| Crystal | Symmetry | Case | Theory | Remark | Result |
|---|---|---|---|---|---|
| RuNi$_{4}$ | I4/m, #87 | - | HSE06 | - | density of electronic states g(E) within roughly 0.2 eV on either side of the Fermi level 0.537 states/eV per atom |
| In$_{2}$Ga$_{4}$BP$_{7}$ | Cm, #8 | lead substitutional on indium (site 2 of 2), 1 in 4 | r2SCAN+rVV10 | doubtful: it includes the strain energy of another functional's geometry | ΔE$_{sub}$ 1.99 eV |